Calculated properties

[GGA-PBEsol] Ni₂PtAu₉ in C2/m: volume = 16 Å³ per atom
[GGA-PBEsol] Y2ZnSnN4 in Pm: formation energy = -0.7 eV per atom